a-InGaZnO (In:Ga:Zn = 2:1:1), O atom (bonded to 4 In; 2.50 Å from the defect) at an O vacancy with one H 2.6 Å away (charge -1; as H on metal; the missing O was bonded to 3 In; the metals nearest to the vacant site are In at 1.7 Å, In at 1.8 Å, In at 2.3 Å, In at 3.1 Å and Ga at 3.4 Å) by HSE06 on r2SCAN geometries (remark: such values missed their lab check; a learned potential made the glass; it may ionize in a larger cell; metals trap two of the electrons, and in HSE06 such forms are almost never as stable as charge +1) -> ¹⁷O NMR quadrupolar coupling parameter C_Q 3.20 MHz